crystal	space group	method	calculated Vickers hardness (empirical relation) [GPa]	polycrystalline longitudinal sound velocity [km s⁻¹]	polycrystalline transverse sound velocity [km s⁻¹]	θ$_D$^el [K]	measured
Ga$_4$As$_3$P	P$\bar{4}$3m	GFN1-xTB (tight binding)	4.370	4.591	2.483	287.5	-
Ga$_4$As$_3$Sb	P$\bar{4}$3m	WC	5.476	4.574	2.626	298.3	-
B4SbAs3	P-43m	MACE-MPA-0 (machine-learned potential)	10.08	6.775	3.502	474.8	-
zinc blende aluminium antimonide	-	PET-OMat-S (machine-learned potential)	4.286	4.618	2.636	280.0	Knoop hardness 395 kgf/mm² (sphalerite, 25 g load), longitudinal speed of sound 4.85 km/s (298 K), transverse speed of sound 2.84 km/s, Debye temperature 292 K (zincblende, 300 K)